{"compound": "full-Heusler AlFeCo2", "system": "zinc dopant on an iron site, 1 of 8 replaced", "method": "DFT (r2SCAN)", "substitution energy E_sub [eV]": 1.3}